DFT results

Formula; Symmetry; Method; Remark; Highest phonon wavenumber at q = 0 (without LO–TO splitting) [cm-1]
La₃MgAlS₇; P6₃; r²SCAN; without LO-TO splitting; 475